When Pd2SeI2 [P41212, No. 92] (temperature: 300) is calculated with Boltzmann equation in PET-MAD, on a structure that the potential relaxed and DFT didn't, the directionally averaged lattice contribution to the thermal conductivity at room temperature (MLFF + BTE) is 0.49 W/mK, the lattice thermal conductivity along the most conductive direction at room temperature from the Boltzmann transport equation with a machine-learned potential is 0.52 W/mK, the smallest eigenvalue of κ_lat (ML potential, phonon BTE, T = 300 K) is 0.43 W/mK, the max/min LTC anisotropy at room temperature (MLIP-BTE) is 1.22, the directionally averaged lattice thermal conductivity κL of the isotopically pure crystal at room temperature from the phonon BTE with an ML potential is 0.50 W/mK and the mode-averaged relative phonon linewidth ⟨Γ/ω⟩ (MLFF + BTE, 300 K) is 4.52 %.

When Li2ZnF4 [Fd-3m, No. 227] (temperature: 300) is calculated with Boltzmann equation in PET-MAD, on a structure that the potential relaxed and DFT didn't, the directionally averaged lattice contribution to the thermal conductivity at room temperature (MLFF + BTE) is 3.08 W/mK, the lattice thermal conductivity along the most conductive direction at room temperature from the Boltzmann transport equation with a machine-learned potential is 3.08 W/mK, the smallest eigenvalue of κ_lat (ML potential, phonon BTE, T = 300 K) is 3.08 W/mK, the max/min LTC anisotropy at room temperature (MLIP-BTE) is 1.00, the directionally averaged lattice thermal conductivity κL of the isotopically pure crystal at room temperature from the phonon BTE with an ML potential is 3.10 W/mK and the mode-averaged relative phonon linewidth ⟨Γ/ω⟩ (MLFF + BTE, 300 K) is 7.00 %.

In the lab, La2Zr2O7 (Fd-3m) shows a thermal conductivity of 1.55 W/(m K) (pyrochlore, approximate, at elevated temperature up to about 800 C). We ran Boltzmann equation in PET-MAD, on a structure that the potential relaxed and DFT didn't on La2Zr2O7 [Fd-3m] (temperature: 300) and found that its directionally averaged lattice contribution to the thermal conductivity at room temperature (MLFF + BTE) is 2.26 W/mK, its lattice thermal conductivity along the most conductive direction at room temperature from the Boltzmann transport equation with a machine-learned potential is 2.26 W/mK, its smallest eigenvalue of κ_lat (ML potential, phonon BTE, T = 300 K) is 2.26 W/mK, its max/min LTC anisotropy at room temperature (MLIP-BTE) is 1.00, its directionally averaged lattice thermal conductivity κL of the isotopically pure crystal at room temperature from the phonon BTE with an ML potential is 2.27 W/mK and its mode-averaged relative phonon linewidth ⟨Γ/ω⟩ (MLFF + BTE, 300 K) is 5.02 %.

We ran Boltzmann equation in PET-MAD, on a structure that the potential relaxed and DFT didn't on ZnIn2GeN4 [I-42m, No. 121] (temperature: 300, grain: 20) and found that its directionally averaged lattice contribution to the thermal conductivity at room temperature (MLFF + BTE) is 42.90 W/mK, its lattice thermal conductivity along the most conductive direction at room temperature from the Boltzmann transport equation with a machine-learned potential is 43.76 W/mK, its smallest eigenvalue of κ_lat (ML potential, phonon BTE, T = 300 K) is 42.48 W/mK, its max/min LTC anisotropy at room temperature (MLIP-BTE) is 1.03, its directionally averaged lattice thermal conductivity κL of the isotopically pure crystal at room temperature from the phonon BTE with an ML potential is 44.36 W/mK and its mode-averaged relative phonon linewidth ⟨Γ/ω⟩ (MLFF + BTE, 300 K) is 0.80 %.

We ran Boltzmann equation in PET-MAD, on a structure that the potential relaxed and DFT didn't on LiBC [P63/mmc, No. 194] (temperature: 300) and found that its directionally averaged lattice contribution to the thermal conductivity at room temperature (MLFF + BTE) is 77.66 W/mK, its lattice thermal conductivity along the most conductive direction at room temperature from the Boltzmann transport equation with a machine-learned potential is 107.11 W/mK, its smallest eigenvalue of κ_lat (ML potential, phonon BTE, T = 300 K) is 18.77 W/mK, its max/min LTC anisotropy at room temperature (MLIP-BTE) is 5.71, its directionally averaged lattice thermal conductivity κL of the isotopically pure crystal at room temperature from the phonon BTE with an ML potential is 87.13 W/mK and its mode-averaged relative phonon linewidth ⟨Γ/ω⟩ (MLFF + BTE, 300 K) is 0.85 %.

We ran Boltzmann equation in PET-OMat, on a structure that the potential relaxed and DFT didn't on BaCaMgWN4 [P-1, No. 2] (temperature: 300) and found that its directionally averaged lattice contribution to the thermal conductivity at room temperature (MLFF + BTE) is 1.59 W/mK, its lattice thermal conductivity along the most conductive direction at room temperature from the Boltzmann transport equation with a machine-learned potential is 1.82 W/mK, its smallest eigenvalue of κ_lat (ML potential, phonon BTE, T = 300 K) is 1.31 W/mK, its max/min LTC anisotropy at room temperature (MLIP-BTE) is 1.39, its directionally averaged lattice thermal conductivity κL of the isotopically pure crystal at room temperature from the phonon BTE with an ML potential is 1.59 W/mK and its mode-averaged relative phonon linewidth ⟨Γ/ω⟩ (MLFF + BTE, 300 K) is 3.31 %.

When Y4Rh3PtSbTe3 [R3m, No. 160] (temperature: 300) is calculated with Boltzmann equation in PET-MAD, on a structure that the potential relaxed and DFT didn't, the directionally averaged lattice contribution to the thermal conductivity at room temperature (MLFF + BTE) is 2.07 W/mK, the lattice thermal conductivity along the most conductive direction at room temperature from the Boltzmann transport equation with a machine-learned potential is 2.36 W/mK, the smallest eigenvalue of κ_lat (ML potential, phonon BTE, T = 300 K) is 1.93 W/mK, the max/min LTC anisotropy at room temperature (MLIP-BTE) is 1.22, the directionally averaged lattice thermal conductivity κL of the isotopically pure crystal at room temperature from the phonon BTE with an ML potential is 2.08 W/mK and the mode-averaged relative phonon linewidth ⟨Γ/ω⟩ (MLFF + BTE, 300 K) is 1.47 %.

We ran Boltzmann equation in PET-OMat, on a structure that the potential relaxed and DFT didn't on Gd2PdO4 [Cmce, No. 64] (temperature: 300) and found that its directionally averaged lattice contribution to the thermal conductivity at room temperature (MLFF + BTE) is 9.26 W/mK, its lattice thermal conductivity along the most conductive direction at room temperature from the Boltzmann transport equation with a machine-learned potential is 11.56 W/mK, its smallest eigenvalue of κ_lat (ML potential, phonon BTE, T = 300 K) is 5.60 W/mK, its max/min LTC anisotropy at room temperature (MLIP-BTE) is 2.06, its directionally averaged lattice thermal conductivity κL of the isotopically pure crystal at room temperature from the phonon BTE with an ML potential is 9.41 W/mK and its mode-averaged relative phonon linewidth ⟨Γ/ω⟩ (MLFF + BTE, 300 K) is 1.92 %.

When ZnInAl2As3Se [Pmm2, No. 25] (temperature: 300) is calculated with Boltzmann equation in PET-MAD, on a structure that the potential relaxed and DFT didn't, the directionally averaged lattice contribution to the thermal conductivity at room temperature (MLFF + BTE) is 12.01 W/mK, the lattice thermal conductivity along the most conductive direction at room temperature from the Boltzmann transport equation with a machine-learned potential is 16.05 W/mK, the smallest eigenvalue of κ_lat (ML potential, phonon BTE, T = 300 K) is 7.51 W/mK, the max/min LTC anisotropy at room temperature (MLIP-BTE) is 2.14, the directionally averaged lattice thermal conductivity κL of the isotopically pure crystal at room temperature from the phonon BTE with an ML potential is 12.16 W/mK and the mode-averaged relative phonon linewidth ⟨Γ/ω⟩ (MLFF + BTE, 300 K) is 1.00 %.

When Ag2MgSiTe4 [I-4] (temperature: 300) is calculated with Boltzmann equation in PET-MAD, on a structure that the potential relaxed and DFT didn't, the directionally averaged lattice contribution to the thermal conductivity at room temperature (MLFF + BTE) is 1.36 W/mK, the lattice thermal conductivity along the most conductive direction at room temperature from the Boltzmann transport equation with a machine-learned potential is 1.42 W/mK, the smallest eigenvalue of κ_lat (ML potential, phonon BTE, T = 300 K) is 1.33 W/mK, the max/min LTC anisotropy at room temperature (MLIP-BTE) is 1.07, the directionally averaged lattice thermal conductivity κL of the isotopically pure crystal at room temperature from the phonon BTE with an ML potential is 1.38 W/mK and the mode-averaged relative phonon linewidth ⟨Γ/ω⟩ (MLFF + BTE, 300 K) is 2.98 %.

We ran Boltzmann equation in PET-MAD, on a structure that the potential relaxed and DFT didn't on AuS [C2/m] (temperature: 300) and found that its directionally averaged lattice contribution to the thermal conductivity at room temperature (MLFF + BTE) is 8.74 W/mK, its lattice thermal conductivity along the most conductive direction at room temperature from the Boltzmann transport equation with a machine-learned potential is 23.44 W/mK, its smallest eigenvalue of κ_lat (ML potential, phonon BTE, T = 300 K) is 1.04 W/mK, its max/min LTC anisotropy at room temperature (MLIP-BTE) is 22.50, its directionally averaged lattice thermal conductivity κL of the isotopically pure crystal at room temperature from the phonon BTE with an ML potential is 8.79 W/mK and its mode-averaged relative phonon linewidth ⟨Γ/ω⟩ (MLFF + BTE, 300 K) is 0.93 %.

When BaBi2O6 [P-31m] (temperature: 300) is calculated with Boltzmann equation in PET-MAD, on a structure that the potential relaxed and DFT didn't, the directionally averaged lattice contribution to the thermal conductivity at room temperature (MLFF + BTE) is 4.31 W/mK, the lattice thermal conductivity along the most conductive direction at room temperature from the Boltzmann transport equation with a machine-learned potential is 5.19 W/mK, the smallest eigenvalue of κ_lat (ML potential, phonon BTE, T = 300 K) is 2.54 W/mK, the max/min LTC anisotropy at room temperature (MLIP-BTE) is 2.05, the directionally averaged lattice thermal conductivity κL of the isotopically pure crystal at room temperature from the phonon BTE with an ML potential is 4.32 W/mK and the mode-averaged relative phonon linewidth ⟨Γ/ω⟩ (MLFF + BTE, 300 K) is 1.31 %.

When Al2GeSe [I-42d, No. 122] (temperature: 300) is calculated with Boltzmann equation in PET-MAD, on a structure that the potential relaxed and DFT didn't, the directionally averaged lattice contribution to the thermal conductivity at room temperature (MLFF + BTE) is 24.21 W/mK, the lattice thermal conductivity along the most conductive direction at room temperature from the Boltzmann transport equation with a machine-learned potential is 24.29 W/mK, the smallest eigenvalue of κ_lat (ML potential, phonon BTE, T = 300 K) is 24.05 W/mK, the max/min LTC anisotropy at room temperature (MLIP-BTE) is 1.01, the directionally averaged lattice thermal conductivity κL of the isotopically pure crystal at room temperature from the phonon BTE with an ML potential is 25.62 W/mK and the mode-averaged relative phonon linewidth ⟨Γ/ω⟩ (MLFF + BTE, 300 K) is 0.80 %.

When BeGa2O4 [P21/m, No. 11] (temperature: 300) is calculated with Boltzmann equation in PET-MAD, on a structure that the potential relaxed and DFT didn't, the directionally averaged lattice contribution to the thermal conductivity at room temperature (MLFF + BTE) is 19.06 W/mK, the lattice thermal conductivity along the most conductive direction at room temperature from the Boltzmann transport equation with a machine-learned potential is 32.15 W/mK, the smallest eigenvalue of κ_lat (ML potential, phonon BTE, T = 300 K) is 11.15 W/mK, the max/min LTC anisotropy at room temperature (MLIP-BTE) is 2.88, the directionally averaged lattice thermal conductivity κL of the isotopically pure crystal at room temperature from the phonon BTE with an ML potential is 19.33 W/mK and the mode-averaged relative phonon linewidth ⟨Γ/ω⟩ (MLFF + BTE, 300 K) is 0.92 %.

When CaLaCuHgO4 [P3m1, No. 156] (temperature: 300) is calculated with Boltzmann equation in PET-MAD, on a structure that the potential relaxed and DFT didn't, the directionally averaged lattice contribution to the thermal conductivity at room temperature (MLFF + BTE) is 3.63 W/mK, the directionally averaged lattice thermal conductivity κL of the isotopically pure crystal at room temperature from the phonon BTE with an ML potential is 3.65 W/mK, the mode-averaged relative phonon linewidth ⟨Γ/ω⟩ (MLFF + BTE, 300 K) is 3.02 %, the coherence (tunnelling) conductivity normalised to total κL at room temperature (BTE, MLIP force constants) is 3.35 %, the Γ_4ph/Γ_total of heat-carrying modes (300 K, BTE, ML potential) is 10.2 % and the phonon mean free path at 50% cumulative lattice thermal conductivity at room temperature (BTE, machine-learning potential) is 40.7 nm.

Experimentally, CaSnO3 (Pnma) has a thermal conductivity of 0.03 W/(cm K) (337.4 K, specimen density 5.08 g/cm3, 0.57% water absorption, second run). We ran Boltzmann equation in PET-MAD, on a structure that the potential relaxed and DFT didn't on CaSnO3 [Pnma, No. 62] (temperature: 300) and found that its directionally averaged lattice contribution to the thermal conductivity at room temperature (MLFF + BTE) is 6.90 W/mK, its lattice thermal conductivity along the most conductive direction at room temperature from the Boltzmann transport equation with a machine-learned potential is 7.61 W/mK, its smallest eigenvalue of κ_lat (ML potential, phonon BTE, T = 300 K) is 5.98 W/mK, its max/min LTC anisotropy at room temperature (MLIP-BTE) is 1.27, its directionally averaged lattice thermal conductivity κL of the isotopically pure crystal at room temperature from the phonon BTE with an ML potential is 6.96 W/mK and its mode-averaged relative phonon linewidth ⟨Γ/ω⟩ (MLFF + BTE, 300 K) is 1.77 %.